First-principles data

DFT (r2SCAN) gives an O atom (bonded to 3 Ga at 1.84 to 1.88 Å) in amorphous In-Ga-Zn oxide (In:Ga:Zn = 1:4:1) (defect-free, quenched sample 5) (remark: such values missed their lab check; a learned potential made the glass) a ¹⁷O quadrupolar coupling constant C_Q of 5.41 MHz and a η (EFG) of 0.32.
DFT (r2SCAN) gives (Li, P)-codoped AlN in the rocksalt structure (12.5% and 12.5% of cation sites, respectively) (stress-free, one quasi-random Al36Li6P6N48 cell) (remark: not checked against measurements) an a-axis lattice constant of 4.041 Å.
rev-vdW-DF2 predicts that the reaction WOCl4* → WCl4* + O* on Si-terminated tetragonal WSi2(112) precovered with 18.5 W per nm² (1.24 nm² cell) (remark: this method missed its lab check on clean surfaces' barriers; the barrier may be far too high, as the path may not begin at the reactant's lowest pose; the saddle has no imaginary mode on a rigid slab; the layer is metastable; the clean surface was searched harder than the layer; the clean surface's value is doubtful; further bonds break past the saddle) has a change in transition-state energy from the clean surface, with both energies relative to the gas of -5.27 eV.
DFT-PBEsol predicts that the band of the O-H stretch of weakly hydrogen-bonded OH bonded to Si (the higher in wavenumber of 2 such; 2 modes per cell) at the reacting site before the step O-SiMe3* + MoO2Cl2 → O-MoO2Cl* + SiMe3Cl (earlier: SiMe3(NMe2) binds at O-H and loses NMe2 as HNMe2) on α-cristobalite SiO2(101) slab bearing 4.9 single silanols (≡Si-OH) per square nanometer of surface (1.6 nm² cell) has a ⟨d⟩ of the stretching bonds of 0.980 Å.
DD-RSH-CAM gives substitutional potassium on the aluminum site (KAl) in ordered Ga0.125Al0.875N (Cm) (an ordered alloy, on the 2a site with 4 N neighbours at a mean 1.90 Å) (remark: a lower state may be missing; a further charge may be stable) a minimum stable charge q_min of -2 e.
DFT (r2SCAN) gives boron interstitial close to the amorphous Al2O3/amorphous InGaZn4O7 interface (1.2 Å into the amorphous InGaZn4O7 from interface 1, bonded to 3 O at charge +3, bonded to 3 O at charge +1) (remark: one site in one model; one charge is only metastable; not converged with the cell's size; its depth differs with its charge; the same calculation in HSE06 missed its lab check) a trap energy ET − EV for the +3/+2 transition, with respect to the a-InGaZn4O7 valence band of 3.76 eV.
PBEsol ΔSCF on r²SCAN+rVV10 geometries gives a C atom (bonded to 3 H and Si; one of 3 alike) of intact adsorbed SiMe3Cl on pristine anatase TiO2(101) (coverage 0.86 per nm²) (remark: not checked against measurements; at best metastable, as a reacted form is lower) a C 1s XPS chemical shift vs. C bonded to 3 H and one Si in gas-phase TMCS of -0.12 eV.
DD-r²SCAN predicts that substitutional hafnium on the aluminum site neighboring a missing oxygen atom (HfAl–VO) in theta-aluminum oxide (C2/m) (in its lowest form at each charge) (remark: not checked against measurements) has an E(0/+) - E_VBM of 5.62 eV, a pressure coefficient of ε(+1/0) − EV of -4 meV/GPa and a pressure derivative of the (+1/0) level depth below the conduction-band minimum of 49 meV/GPa.